When Ir3Zn2Si (Cmmm) is calculated with r2SCAN, the reflectivity for light of wavelength 450 nm is 45 %, the reflectivity for light of wavelength 550 nm is 45 %, the reflectivity for light of wavelength 633 nm is 47 % and the reflectivity for light of wavelength 650 nm is 47 %.
We ran r2SCAN on ScRhBi (F-43m) and found that its wavelength of the reflectance dip is 420 nm and its R_min at the reflectivity dip is 42 %.
We ran r2SCAN on Cs5RbAu2O (I4mm) and found that its cell volume per atom is 43 Å³/atom.
We ran r2SCAN+rVV10 on K2SrSnSe4 (I-42m) and found that its average electron effective mass is 0.38 m_e.
We ran r2SCAN on Ti4RuS8 (C2/m) and found that its closest Ti–S contact distance is 2.38 angstrom and its closest Ru–S contact distance is 2.39 angstrom.
We ran r2SCAN on ordered Hf2Sn0.5Ge0.5 (P4/mcc) and found that its d_NN(Ge–Ge) is 2.73 angstrom, its d_NN(Sn–Sn) is 2.73 angstrom and its closest Hf–Ge contact distance is 2.82 angstrom.
We ran r2SCAN on LuYO3 (P63/mmc) and found that its average electron effective mass is 0.45 m_e.
We ran r2SCAN+rVV10 on Rb2Y2US6 (C2/m) and found that its n-type DOS effective mass is 15 m_e, its conduction band effective density of states N_c at 300 K is 1.4e+21 per cm³, its energy offset of the next same-spin conduction band is 0.19 eV, its effective hole mass for density of states calculations is 20 m_e, its effective DOS N_v (T = 300 K) is 2.3e+21 per cm³ and its separation of the two highest valence bands in the VBM spin channel is 0.01 eV.
We ran r2SCAN on Sc4BiP2 (Cmcm) and found that its mean Bader effective charge Q_B of Sc is 1.45 e, its mean Bader effective charge Q_B of Bi is -1.73 e and its mean Bader effective charge Q_B of P is -2.03 e.
When La4GeTe2Se (P2/m) is calculated with r2SCAN+rVV10, the closest La–Ge contact distance is 3.03 angstrom, the closest La–Se contact distance is 3.08 angstrom and the closest La–Te contact distance is 3.24 angstrom.
When CrRh6Cu (P4/mmm) is calculated with r2SCAN, the closest Cr–Rh contact distance is 2.65 angstrom, the d_NN(Rh–Rh) is 2.65 angstrom and the closest Rh–Cu contact distance is 2.66 angstrom.
When Pd5Au4Zn (P4/mmm) is calculated with r2SCAN, the partial DOS of Pd 4d states at E_F per eV and Pd atom is 0.45, the partial DOS of Au 5d states at E_F per eV and Au atom is 0.14 and the partial DOS of Zn 3d states at E_F per eV and Zn atom is 0.006.